Calculated properties

4-layer GaS stack in AbbA BccB CaaC BccB stacking order, stacking sequence read from the bottom up, capital letters denote anions
functional: optB86b-vdW
remark: not checked against measurements
spacing between the facing atomic planes of layers 1 and 2 (from the bottom): 3.116 Å
spacing between the facing atomic planes of layers 2 and 3 (from the bottom): 3.113 Å
spacing between the facing atomic planes of layers 3 and 4 (from the bottom): 3.115 Å

Si(OH)F2-OH + H2O (H3PO4-assisted) in water, Si-O bond cleavage, 3 additional explicit H₂O, etchant at 1 mol L⁻¹, associative reaction path
functional: LC-ωPBE-D3(BJ)/SMD//B3LYP-D4
remark: this method missed its lab check
Gibbs energy of the first transition state relative to the separated reactants (Si-O forms, 25 °C): 40.9 kJ/mol
Gibbs energy of the first intermediate relative to the separated reactants (adduct, 25 °C): 34.3 kJ/mol
Gibbs energy of the second transition state relative to the separated reactants (H transfer, 25 °C): 33.6 kJ/mol
Gibbs energy of the third intermediate relative to the separated reactants (adduct, 25 °C): 26.8 kJ/mol
Gibbs energy of the fourth transition state relative to the separated reactants (Si-O breaks, 25 °C): 32.5 kJ/mol
Gibbs energy of the product complex relative to the separated reactants (25 °C): 9.7 kJ/mol

Mg at the Σ5 (310)[001] symmetric tilt grain boundary in fcc Ir, substituting for Ir, 4.28 solute atoms per nm²
functional: r²SCAN
remark: the solute changed the boundary's structure
shortest Mg-Ir distance: 2.73 Å
Bader charge of the Mg solute: 1.66 e
expansion normal to the boundary, relative to the clean one: 0.02 Å

Cu2O in Pn-3m, Zn on Cu's site next to a vacancy of Cu, in its lowest form at each charge
functional: HSE06
remark: not checked against measurements
change in formation energy at a hydrostatic volume change of -1.5% (charge 0): -202 meV
change in formation energy at a hydrostatic volume change of +1.5% (charge 0): 180 meV
change in formation energy at -2% biaxial strain in the (001) plane in the most favourable orientation (charge 0): -187 meV
change in formation energy at +2% biaxial strain in the (001) plane in the most favourable orientation (charge 0): 26 meV
change in formation energy at -1% strain under uniaxial stress along [110] in the most favourable orientation (charge 0): -61 meV
change in formation energy at +1% strain under uniaxial stress along [110] in the most favourable orientation (charge 0): 3 meV

amorphous form of AlOF, ligand transfer F* + SiHCl(CH3)2 → H* + SiFCl(CH3)2, which hands H to a top Al atom (originally bonded to 4 F and 2 O), 1.39 nm² surface cell
functional: RPBE//r²SCAN+rVV10
remark: not checked against measurements; includes a rearrangement after desorption; one site of one small amorphous model; the starting site has a lower form
desorption energy of the gaseous product: -1.16 eV

Ni3Si (trinickel silicide) in Pm-3m, solute Y atoms, chemical-potential range limited by precipitation of the pure elements or by vacancies forming spontaneously, without other compounds as competing phases
functional: PBEsol on r²SCAN geometries
remark: the same calculation in r2SCAN missed its lab check
equilibrium activation energy of diffusion by Ni vacancies, from its most stable site (Ni-rich): 4.47 eV
equilibrium activation energy of diffusion by Ni vacancies, from its most stable site (Si-rich): 1.59 eV

gaseous Te(NHMe)(NEtMe), name: (ethylmethylamido)(methylamido)tellurium
functional: G0W0@ωB97X-D3(BJ)//ωB97X-D3(BJ)
remark: not checked against measurements
binding energy of occupied level 2 (counted from the highest, with levels of like energy grouped): 8.3 eV
binding energy of occupied level 3 (counted from the highest, with levels of like energy grouped): 9.5 eV
binding energy of occupied level 4 (counted from the highest, with levels of like energy grouped): 11.0 eV
binding energy of occupied level 5 (counted from the highest, with levels of like energy grouped): 12.5 eV
binding energy of occupied level 6 (counted from the highest, with levels of like energy grouped): 13.1 eV
binding energy of occupied level 7 (counted from the highest, with levels of like energy grouped): 13.9 eV

amorphous SiO2 surface with 4.1 OH groups per nm², band of the bend of OH bonded to Si (mixed with the motion of the slab's own bonds; the lower in wavenumber of 2 such; one mode per cell) at the reacting site before the step O-H* + SiHCl3 → O-SiHCl2* + HCl, cell area 1.5 nm²
functional: rev-vdW-DF2
remark: such values missed their lab check in r2SCAN+rVV10; one small patch, and a learned potential made the glass; less sure, as it couples to atoms that were held
harmonic wavenumber: 817 cm-1

4H-carborundum, Sc–O defect pair (Sc_{Si}–O_{C}), 4H structure, charge state +1, at the carbon site coordinated by 4 Si at 1.88 to 1.90 Å and the silicon site coordinated by 4 C at 1.88 to 1.89 Å
functional: r²SCAN
Bader charge of Si (mean over 2 atoms 3.3 Å from the defect's centre): 2.74 e
Bader charge of C (mean over 2 atoms 3.5 Å from the defect's centre): -2.74 e
Bader charge of C (mean over 2 atoms 3.7 Å from the defect's centre): -2.74 e

the gas-phase dissociative electron attachment e⁻ + MoCl5(py) → MoCl4(py)⁻ + Cl, py: pyridine
functional: PBE0-D3(BJ)//ωB97X-D3(BJ)
remark: not checked against measurements
thermochemical threshold energy at 0 K: -0.68 eV

pristine copper (100) substrate, C atom (in C6H5CoO; bonded to H, 2 C and Co; one of 5 alike) of the adsorbed product of the step CoCp(CO)2 → Co(C5H5)(CO)* + CO*, adsorbed at an areal density of 0.99/nm²
functional: r²SCAN ΔSCF on r²SCAN+rVV10 geometries
remark: its lab check passed, but had no case like this; the product may have lower forms
core-level C 1s binding energy (from the Fermi level, calibrated to one measured line): 284.64 eV

zinc blende gallium monophosphide in F-43m, Si substituting for P, charge 0, spin 1/2, about Cs symmetry, nucleus: P with 4 Ga at 2.36 to 2.39 Å, 3.82 Å from the atom with the most spin, mean of 2 alike
functional: HSE06
remark: probably depends on the cell's size; sensitive to the k-mesh; the isotropic part lacks core polarization
principal ³¹P hyperfine value (smallest in size): 3.65 MHz
principal ³¹P hyperfine value (middle in size): 4.43 MHz
principal ³¹P hyperfine value (largest in size): 68.6 MHz

ZnTe in F-43m, Sc on Zn's site, net spin 0 μB at charge +1 and 1 μB at charge 0
functional: DD-r²SCAN
transition level above valence band (+1/0): 1.78 eV
transition level below conduction band (+1/0): 0.71 eV

NiSi2 (nickel disilicide), A-type step on the (111) surface, Fm-3m fluorite type, unreconstructed surface, step height of one layer
functional: LDA on rescaled PBEsol geometries
remark: not checked against measurements; not resolved from the numerical error
step-step repulsion coefficient A (in an energy per length of A/w² for terraces of width w): -817 meV Å

reaction AlH(CH3)2* → AlH(CH3)* + CH3* on Al/Ni-terminated NiAl(110) precovered with 3.0 Me-amd per nm², 1.64 nm² cell, Me-amd: N,N'-dimethylacetamidinate
functional: rev-vdW-DF2
remark: the barrier may be too high, as the path starts above the reactants' lowest state; the layer rearranges into a higher form than its reference, and a lower one may exist
Al-C distance in the transition state (breaking bond): 2.52 Å
magnitude of the transition state's imaginary frequency (rigid slab): 83 cm-1
net Bader charge on the adsorbate in the transition state: -0.03 e
zero-point correction to the forward barrier: 0.00 eV

single interstitial Co atom in a-Zn2SiO4, energetically preferred site of each cell, arithmetic mean over cells
functional: PBEsol on r²SCAN geometries
remark: not checked against measurements; a learned potential made the glass; charge or spin leaves the guest in some cells; inside a band
transition level above valence band (0/-1): 2.81 eV

otherwise bare β2(2×4)-reconstructed GaAs(001) surface, reaction AsH3(g) + CH3* → AsH2* + CH4(g) (exchange with a surface group; the molecule's H atom bonds to the surface group's C atom, and the rest of the molecule stays on the surface) at a surface Ga atom at the trench's edge, adjacent As-H group, surface supercell of 2.55 nm²
functional: HSE06-D3(BJ)//r²SCAN+rVV10
remark: not checked against measurements
activation barrier (from the adsorbed state): 1.24 eV
transition-state energy (relative to the separated reactants): 0.40 eV
overall barrier (largest rise from any state to a later one, desorption included): 1.24 eV

an O vacancy near the interface of amorphous La2O3 on amorphous HfO2, 5.4 Å into the amorphous HfO2 from interface 1, at a site bonded to 3 Hf
functional: HSE06
remark: one site in one model; the glass itself may hold the carrier; this method missed its lab check; includes rebonding
mass-weighted displacement ΔQ between the charge states (0/-2): 29.7 amu^½ Å

one Cs atom on free-standing monolayer h-BN with a 21.8° tilt boundary of pentagons and heptagons, with N-N bonds, where it lands from below
functional: r²SCAN+rVV10
remark: this method missed its lab check
height above the sheet's mid-plane: -3.32 Å

1L Al2SeTe2 (α-In2Se3 prototype, bottom→top Se-Al-Te-Al-Te), relaxed from a polar starting structure with the fourfold-coordinated metal at the bottom and the sixfold-coordinated one on top
functional: PBEsol
remark: not checked against measurements; another form is lower than the polar one
lattice constant: 3.942 Å

polar orthorhombic (Pca21) HfO2 with Sc on 12.5% of the cation sites and Mo on 6.25% of the cation sites, zero stress, single Hf26Sc4Mo2O64 SQS cell, homogeneous polarization switching with polar and spacer layers interchanged
functional: PBEsol
remark: not checked against measurements; another path to the same state is lower
switching barrier: 56.5 meV per formula unit

HfZrO4 (hafnium zirconate) in Pc, W–La defect pair (W_{Hf}–La_{Hf}), polar orthorhombic phase, Hf and Zr in alternate (001) planes, charge -1, spin 1, about C1 symmetry, nucleus: Zr with 7 O at 2.01 to 2.34 Å, 3.44 Å from the atom with the most spin
functional: DD-PBE0 on HSE06 geometries
net spin on the atom (in its Voronoi cell): 0.014 electrons

ScAl in Pm-3m, B in an interstitial position, ground-state configuration, B adjacent to 2 Al and 4 Sc, for B2H6 reacting to give dissolved B and free H2
functional: RPBE on rescaled r²SCAN geometries
remark: not checked against measurements
solution energy (without zero-point energy): 1.01 eV
solution energy (with zero-point energy from r2SCAN): 0.70 eV

single Sn atom adsorbed on monolayer 1T-PtSe2
functional: transition-state theory on r²SCAN+rVV10
remark: this method missed its lab check on barriers; relaxed in another spin state, of nearly the same energy; may depend on the cell and k-mesh; only a scale, as the barrier is under 3 kT
rate per path of hopping in the easiest direction (100 °C): 1.2e+11 s⁻¹
rate per path of hopping in the easiest direction (250 °C): 2.7e+11 s⁻¹
rate per path of hopping in the easiest direction (400 °C): 4.1e+11 s⁻¹

ZrN (zirconium(III) nitride) in Fm-3m, under [221] uniaxial tensile stress
functional: r²SCAN
strain energy (at 30% tensile strain): 729.8 meV/atom
strain energy (at 32.5% tensile strain): 813.4 meV/atom
strain energy (at 35% tensile strain): 896.2 meV/atom
strain energy (at 37.5% tensile strain): 977.9 meV/atom

a shorted capacitor of wurtzite AlN (0001) between Ti-ended TiN(111) electrodes, 8 cation planes thick, rock-salt TiN strained to fit the film, abrupt single-domain model, with 1/3 N added for each outermost cation at its top interface, polarized away from the top interface
functional: r²SCAN+rVV10
remark: not checked against measurements
out-of-plane zero-field polarization of the structure in the film's middle (counted from the layered hexagonal structure): 133.9 μC/cm²
electric displacement field in the film's middle: 132.8 μC/cm²
out-of-plane strain in the film's middle (relative to the bulk at the same in-plane lattice): -0.1 %
mean out-of-plane polar cation-anion offset in the bulk: 0.59 Å

otherwise H-covered Si(001)-2×1, with its top layer of Ge, reaction Ga(C2H5)2* → GaH(C2H5)* + C2H4(g) (β-hydride elimination; the group's β H atom goes to the Ga atom that bore the alkyl) at the two atoms of one dimer (Ge-Ga(C2H5)2 and Ge-H), 2.36 nm² supercell
functional: transition-state theory on HSE06-D3(BJ)//r²SCAN+rVV10 with a ωB97M-V cluster correction
remark: not checked against measurements
log10 of the rate constant of crossing the barrier in s⁻¹ (400 °C): 1.8
log10 of the rate constant of crossing the barrier in s⁻¹ (600 °C): 4.2
log10 of the rate constant of crossing the barrier in s⁻¹ (800 °C): 5.7
log10 of the rate constant of crossing the barrier in s⁻¹ (1000 °C): 6.8

amorphous oxide of In and Zn in the atomic ratio 5:1, In atom (with a share of the trapped electrons; neighbours O at 2.04, 2.12 and 2.29 Å; nearest metal In at 3.03 Å; 1.57 Å from the defect) at an O vacancy (charge 0; the missing O was bonded to 3 In; nearest metals In at 1.6 Å, In at 1.9 Å, In at 2.1 Å, In at 3.6 Å and In at 3.6 Å)
functional: HSE06 on r²SCAN geometries
remark: such values missed their lab check, which had only other elements; a learned potential made the glass; the sign means little, as η is near 1
quadrupole coupling C_Q of ¹¹⁵In: -354 MHz
field-gradient asymmetry η: 0.91

gas-phase dissociation RuH(hfac)(CO)2 → RuH(hfac)(CO) + CO, hfac: hexafluoroacetylacetonato
functional: B2GP-PLYP-D3(BJ)//ωB97X-D3(BJ)
remark: not checked against measurements
bond dissociation energy at 0 K: 2.60 eV

hydroxylated m-ZrO2(-111) at a bridging OH coverage of 4.5 nm⁻², O atom (in OS; bonded to S, and to Zr of the surface) of reacted SOCl2 (split into OS (on O and Zr), HCl (with H from the slab, on Zr) and Cl (on Zr)), adsorbed at an areal density of 0.75/nm²
functional: HSE06 ΔSCF on r²SCAN+rVV10 geometries
remark: its lab check passed, but had no case like this; other products may be lower
core-level O 1s binding energy (from the vacuum level of the adsorbate-free surface, calibrated to one measured line): 536.64 eV
core-level O 1s binding-energy shift (relative to the substrate's own line): 2.01 eV

amorphous oxide of In and Ga in the atomic ratio 3:1, O atom (bonded to 4 In; 3.95 Å from the defect) at an O vacancy holding two H (charge +2; as one H on metal and a hydroxyl; the missing O was bonded to 2 In and 2 Ga; nearest metals Ga at 1.8 Å, In at 2.4 Å, Ga at 2.4 Å, In at 2.4 Å and Ga at 3.4 Å)
functional: HSE06 on r²SCAN geometries
remark: such values missed their lab check; a learned potential made the glass
quadrupole coupling C_Q of ¹⁷O: -2.45 MHz

zinc blende indium monophosphide, O–N defect pair (O_{P}–N_{P}), charge 0, spin 1/2, about Cs symmetry, nucleus: In with 4 P at 2.56 Å, 4.25 Å from the atom with the most spin, mean of 2 alike
functional: r²SCAN on HSE06 geometries
remark: the isotropic part lacks core polarization; in a test radical the isotropic part was over 25% off the all-electron value
isotropic ¹¹⁵In hyperfine coupling a: 106 MHz
axial ¹¹⁵In hyperfine coupling b (A∥ = a + 2b): 5.65 MHz